When an O atom (bonded to 1 In and 2 Ga; 2.42 Å from the defect) at interstitial H (charge -1; as H on metal; nearest metals Ga at 1.6 Å, Zn at 1.8 Å, Ga at 2.8 Å, Ga at 2.9 Å and Ga at 3.0 Å) in amorphous In-Ga-Zn oxide (In:Ga:Zn = 1:4:1) is calculated with HSE06 on r²SCAN geometries (remark: such values missed their lab check; a learned potential made the glass; usually not the lowest form at this charge), the quadrupole coupling C_Q of ¹⁷O is 4.58 MHz.